- dissociation of adsorbed CH3C(O)CHC(CH2)O into adsorbed CH2C(O)CHC(CH2)O and H on Co(0001): rev-vdW-DF2 (remark: this method missed its lab check) activation barrier from the adsorbed reactant 0.78 eV